First-principles data

r2SCAN meta-GGA run on Hf₃ZrCN₃ [Pm3̄m, #221] finished: states at Fermi level with spin-orbit coupling = 0.27 per eV per atom, cohesive energy with spin-orbit coupling = 7.45 eV/atom
r2SCAN+U run on Sr2NiReO6 [I4/m] finished: states at Fermi level with spin-orbit coupling = 0.33 per eV per atom
r2SCAN meta-GGA run on Sr3Au4Al2 [C2/m] finished: states at Fermi level with spin-orbit coupling = 0.56 per eV per atom
r2SCAN meta-GGA run on Mg2Au5Ga [I4/mmm] finished: states at Fermi level with spin-orbit coupling = 0.26 per eV per atom
r2SCAN+rVV10 run on CsCdSb [P4/nmm] finished: states at Fermi level with spin-orbit coupling = 0.09 per eV per atom
r2SCAN meta-GGA run on MgAu₅ [C2/m, #12] finished: states at Fermi level with spin-orbit coupling = 0.28 per eV per atom
r2SCAN meta-GGA run on NbSb [P2₁3, #198] finished: states at Fermi level with spin-orbit coupling = 0.77 per eV per atom
r2SCAN meta-GGA run on ScAu₂Sn [Fm3̄m, #225] finished: states at Fermi level with spin-orbit coupling = 0.34 per eV per atom
r2SCAN meta-GGA run on La₂PaN₄ [Pbam, #55] finished: states at Fermi level with spin-orbit coupling = 0.24 per eV per atom
r2SCAN+rVV10 run on FrYbCdTe3 [Cmcm] finished: states at Fermi level with spin-orbit coupling = 0.80 per eV per atom
r2SCAN meta-GGA run on V₂MnCoIr₂Ga₂ [P4̄m2, #115] finished: states at Fermi level with spin-orbit coupling = 0.53 per eV per atom
r2SCAN meta-GGA run on LaPtInGa2 [P4/nmm] finished: states at Fermi level with spin-orbit coupling = 0.38 per eV per atom